- Al substituting for Co at the coincidence interface of Si-terminated CoSi2(111) with N-terminated wurtzite AlN(000-1), solute at its lowest-energy site, one per 1.10 nm², with AlN strained 0.7% and 0.7% to fit a 9:13 surface-cell match at 13.9° rotation: r²SCAN (remark: an idealized interface, with no sites tried inside the AlN) solute-to-nearest-N distance for the Al solute 1.93 Å, solute-to-nearest-Si distance for the Al solute 2.51 Å, q_Bader of the Al solute 2.08 e, V_Vor(Al solute) 14.4 Å³